First-principles data

Cs₂PoI₆ (space group Fm3̄m) (+4.5% (110) biaxial strain) was studied in r2SCAN (remark: without LO-TO splitting), where its highest-frequency Γ mode without LO–TO splitting equals 137 cm⁻¹.
Within PET-MAD-S 1.6 (machine-learned potential), MgCdHg2Se4 (space group P-1) (+1.2% biaxial strain in the (010) plane) is found to have a ΔE vs. the undeformed cell of 0.913 meV/atom and an average in-plane stress (σxx + σyy)/2 (tensile > 0) of 0.436 GPa.
Within r2SCAN, PtPdNi₂ (space group R3̄m) (spin-polarized, FM) is found to have a formation energy of 0.07 eV per atom.
Within r2SCAN+D3(BJ), ordered Mo₀.₂₅W₀.₇₅S₁.₇₅Te₀.₂₅ (space group P3m1) is found to have a B0 of 59 GPa.
Li₄PtO₄ (space group I4/m) was studied in r2SCAN, where its volumetric mass density equals 5.375 g/cm³, its ⟨dNN⟩ equals 1.938 Å and its average of the 4 shortest interatomic distances from the Pt site equals 1.932 Å.
Within PBEsol, NbIr₂ (space group P6/mmm) is found to have a formation energy of -0.30 eV per atom.
Within PBEsol, LaAlTiO5 (space group C2/c) (-3% biaxial strain in the (001) plane) (remark: doubtful) is found to have an average electron effective mass of 3.37 m0.
Within PBEsol, Hf2Ir2CoNiAl2 (space group P-4m2) is found to have a density of states N(E) averaged over approximately EF ± 0.2 eV of 0.498 states/eV per atom, a spin polarisation of the electronic states near the Fermi level of 17.79 % and a maximum local spin moment of 0.993 μB.
AuAg₆ (space group R3̄m) (pressurized to 7.5 GPa) was studied in PBEsol, where its density of states N(E) averaged over approximately EF ± 0.2 eV equals 0.265 states/eV per atom.
Ta₂MoCo₆Al₃ (space group P4/mmm) was studied in MACE-MPA-0 (machine-learned potential), where its B0 equals 217 GPa.
Within PET-MAD-S 1.6 (machine-learned potential), Be₈HfNb₃ (space group Fmmm) is found to have a VRH shear modulus G of 100.7 GPa, a Hill-averaged Young's modulus of 243.5 GPa, a Poisson's ratio from the Hill-averaged bulk and shear moduli of 0.209, a longitudinal wave speed cL in a polycrystal of 6.659 km s⁻¹, a transverse elastic wave velocity in the polycrystal of 4.037 km s⁻¹ and an elastic Debye temperature θD of 582.5 K.
Within r2SCAN+rVV10, Pb₃Mg₂S₅ (space group R3m) is found to have a formation energy of -1.04 eV per atom.
K₂MgI₄ (space group Cmmm) was studied in PBEsol, where its B0 equals 11 GPa.
Hf₂MoCo₆Al₃ (space group P4/mmm) (+1.2% (001) biaxial strain) was studied in MACE-MPA-0 (machine-learned potential) (remark: doubtful: it relaxed to a cell whose proportions differ from the given one's by over 8%), where its ΔE vs. the undeformed cell equals 1.794 meV/atom and its average in-plane stress (σxx + σyy)/2 (tensile > 0) equals 1.646 GPa.
Within HSE06+D3, carbon dioxide phase III (+0.75% (010) biaxial strain) is found to have a lowest optical phonon frequency at Γ (imaginary shown as negative) of 54.99 cm⁻¹.
AsTe (space group Fm-3m) was studied in PET-OMAD-S (machine-learned potential), where its formation energy equals 0.05 eV per atom.